crystal, system, method, remark, result
reaction Ru(CH2CHCHCH2)(PhEt)* + O* → Ru(PhEt)* + CH2CHCHCH2O* on Ru(10-15) precovered with 5.9 O per nm², "1.69 nm² cell, PhEt: ethylbenzene", harmonic transition-state theory on r2SCAN+rVV10//rev-vdW-DF2, "the same calculation in rev-vdW-DF2 missed its lab check on clean surfaces' barriers; the layer rearranges into a higher form than its reference, and a lower one may exist; the search may have missed a lower arrangement of the layer; only an estimate, as no saddle converged; may be too fast, as any rise to the separated fragments isn't counted", "log10 of the forward rate constant in s⁻¹ (200 °C, per site at unit coverages) 6.7; log10 of the forward rate constant in s⁻¹ (300 °C, per site at unit coverages) 7.8; log10 of the forward rate constant in s⁻¹ (400 °C, per site at unit coverages) 8.6"
reaction Ir(C2H4)2(Cp)* → Ir(C2H4)(Cp)* + C2H4* on Ir(111) precovered with 5.6 CO per nm², 1.61 nm² surface supercell, harmonic transition-state theory on rev-vdW-DF2, "this method missed its lab check on clean surfaces' barriers; DFT didn't follow the whole path; may be too fast, as any rise to the separated fragments isn't counted", "log10 of the forward rate constant in s⁻¹ (200 °C) -2.4; log10 of the forward rate constant in s⁻¹ (300 °C) 0.1; log10 of the forward rate constant in s⁻¹ (400 °C) 1.8; log10 of the reaction probability per collision from the gas (300 °C, if the layer doesn't block it) -10.1"
surface step MoO₂I₂* + Zn* → MoO₂I* + ZnI* on an Mo(110) slab carrying 14.3 preadsorbed Zn atoms per nm², 1.12 nm² surface supercell, harmonic transition-state theory on RPBE//rev-vdW-DF2, "an adsorbed state may be short-lived; it may split as it lands; no saddle, as the path falls straight to the products; may be too fast, as any rise to the separated fragments isn't counted", "log10 of the forward rate constant in s⁻¹ (200 °C, per site at unit coverages) 13.0; log10 of the forward rate constant in s⁻¹ (300 °C, per site at unit coverages) 13.1; log10 of the forward rate constant in s⁻¹ (400 °C, per site at unit coverages) 13.1"
reaction Al(CH₃)₃* → Al(CH₃)₂* + CH₃* on Rh(211) precovered with 1.7 acac per nm², "1.78 nm² cell, acac: acetylacetonate", harmonic transition-state theory on RPBE//rev-vdW-DF2, "an adsorbed state may be short-lived; it may split as it lands; only an estimate, as no saddle converged; may be too fast, as any rise to the separated fragments isn't counted", log10 of the forward rate constant in s⁻¹ (200 °C) 10.6; log10 of the forward rate constant in s⁻¹ (300 °C) 11.1; log10 of the forward rate constant in s⁻¹ (400 °C) 11.4
reaction SiH₃Cl* → SiH₂Cl* + H* on Si-terminated CoSi₂(111) precovered with 6.3 CH₂CHCH₂ per nm², 1.12 nm² surface supercell, harmonic transition-state theory on r2SCAN+rVV10//rev-vdW-DF2, "the same calculation in rev-vdW-DF2 missed its lab check on clean surfaces' barriers; the surface itself rearranges; the barrier may be too high, as the path starts above the reactants' lowest state; the layer rearranges into a higher form than its reference, and a lower one may exist; the search may have missed a lower arrangement of the layer; a lower path may have been missed; DFT didn't follow the whole path", log10 of the forward rate constant in s⁻¹ (200 °C) -10.7; log10 of the forward rate constant in s⁻¹ (300 °C) -7.0; log10 of the forward rate constant in s⁻¹ (400 °C) -4.4
reaction NiCp(NO)* → Ni(Cp)* + NO* on Al-terminated NiAl(100), -, harmonic transition-state theory on RPBE//rev-vdW-DF2, "an adsorbate's ring lies on the surface, and has nearly left its metal; it probably has a faster way to split; no saddle, as the path falls straight to the products", log10 of the forward rate constant in s⁻¹ (200 °C) 12.3; log10 of the forward rate constant in s⁻¹ (300 °C) 12.3; log10 of the forward rate constant in s⁻¹ (400 °C) 12.4